DFT results

1. ZnInGaO4 [R3m], K on Zn's site, with the pure elements as reservoirs: r2SCAN with HSE06 band edges (remark: not checked against measurements) formation energy with the Fermi level at midgap 3.00 eV, preferred defect charge q with the electron chemical potential at mid-gap -1 e
2. zinc-blende AlAs [F-43m], Er-for-Al substitution, with the pure elements as reservoirs: r2SCAN with HSE06 band edges (remark: the guest's 4f shell is frozen; not checked against measurements) formation energy with the Fermi level at midgap -0.22 eV, preferred defect charge q with the electron chemical potential at mid-gap 0.00 e
3. HfZrO4 [P21], Cr on Zr's site, an ordered alloy, in the growth that favours it most, with chemical potentials relative to the elements of -4.49 eV for Cr and -9.04 eV for Zr: r2SCAN with HSE06 band edges (remark: not checked against measurements) formation energy with the Fermi level at midgap 0.57 eV
4. β-Ga2O3 [C2/m], interstitial N, with the pure elements as reservoirs: HSE (remark: a lower state may be missing; not checked against measurements) formation energy with the Fermi level at midgap 4.72 eV, preferred defect charge q with the electron chemical potential at mid-gap 1 e, defect formation energy at the valence band maximum (q = +3) -0.85 eV, defect formation energy at the valence band maximum (q = +1) 2.61 eV, defect formation energy at the valence band maximum (q = 0) 4.77 eV, defect formation energy at the valence band maximum (q = -1) 8.90 eV
5. ferroelectric LiNbO3 [R3c], interstitial Ti, with the pure elements as reservoirs: rev-vdW-DF2 with HSE06 band edges (remark: a lower state may be missing; the guest may have taken a host atom's site; not checked against measurements) formation energy with the Fermi level at midgap -6.33 eV, preferred defect charge q with the electron chemical potential at mid-gap 4 e
6. cubic GaAs, interstitial Co, with the pure elements as reservoirs: r2SCAN with HSE06 band edges (remark: a lower state may be missing; not checked against measurements) formation energy with the Fermi level at midgap 1.90 eV, preferred defect charge q with the electron chemical potential at mid-gap 1 e
7. HfO2 [P42/nmc], B on O's site, with the pure elements as reservoirs: HSE (remark: an unsure finite-size correction; not checked against measurements) formation energy with the Fermi level at midgap 1.22 eV, preferred defect charge q with the electron chemical potential at mid-gap 5 e, defect formation energy at the valence band maximum (q = +5) -14.56 eV
8. As2Se3 [C2/m], Ge-for-As substitution, on the 4i site with 6 Se neighbours at a mean 2.68 Å, with the pure elements as reservoirs: rev-vdW-DF2 with HSE06 band edges (remark: not checked against measurements) formation energy with the Fermi level at midgap 0.02 eV, preferred defect charge q with the electron chemical potential at mid-gap -1 e
9. ordered In0.125Al0.875N [Cm], Fe-for-Al substitution, an ordered alloy, on the 2a site with 4 N neighbours at a mean 1.91 Å, with the pure elements as reservoirs: rev-vdW-DF2 with HSE06 band edges (remark: not checked against measurements) formation energy with the Fermi level at midgap 3.86 eV, preferred defect charge q with the electron chemical potential at mid-gap 0.00 e
10. cubic Dy2O3, interstitial Li, with the pure elements as reservoirs: rev-vdW-DF2 with HSE06 band edges (remark: a lower state may be missing; the guest's 4f shell is frozen; not checked against measurements) formation energy with the Fermi level at midgap -0.91 eV, preferred defect charge q with the electron chemical potential at mid-gap 1 e
11. bixbyite In2O3, Er-for-In substitution, on the 24d site with 6 O neighbours at a mean 2.19 Å, with the pure elements as reservoirs: rev-vdW-DF2 with HSE06 band edges (remark: the guest's 4f shell is frozen; not checked against measurements) formation energy with the Fermi level at midgap -4.58 eV, preferred defect charge q with the electron chemical potential at mid-gap 0.00 e
12. zinc-blende ZnTe, Sb-for-Zn substitution, with the pure elements as reservoirs: rev-vdW-DF2 with HSE06 band edges (remark: not checked against measurements) formation energy with the Fermi level at midgap 2.56 eV, preferred defect charge q with the electron chemical potential at mid-gap 1 e
13. paratellurite (TeO2), Mo-for-Te substitution, with the pure elements as reservoirs: r2SCAN with HSE06 band edges (remark: not checked against measurements) formation energy with the Fermi level at midgap -1.80 eV, preferred defect charge q with the electron chemical potential at mid-gap 2 e
14. 2H-MoTe2, In-for-Mo substitution, with the pure elements as reservoirs: rev-vdW-DF2 with HSE06 band edges (remark: not checked against measurements) formation energy with the Fermi level at midgap 3.03 eV, preferred defect charge q with the electron chemical potential at mid-gap -1 e
15. tetragonal BaTiO3 [P4mm], Mo-for-Ti substitution, with the pure elements as reservoirs: HSE (remark: the perfect host is probably unstable at 0 K; a hybrid suits this metal reservoir poorly; not checked against measurements) formation energy with the Fermi level at midgap 2.41 eV, preferred defect charge q with the electron chemical potential at mid-gap 2 e, defect formation energy at the valence band maximum (q = +2) -0.96 eV, defect formation energy at the valence band maximum (q = +1) 1.42 eV, defect formation energy at the valence band maximum (q = -1) 6.76 eV, defect formation energy at the valence band maximum (q = -3) 12.69 eV
16. α-SnO [P4/nmm], Gd-for-Sn substitution, with the pure elements as reservoirs: HSE (remark: an unsure finite-size correction; the guest's 4f shell is frozen; not checked against measurements) formation energy with the Fermi level at midgap -3.81 eV, preferred defect charge q with the electron chemical potential at mid-gap 1 e, defect formation energy at the valence band maximum (q = +1) -3.98 eV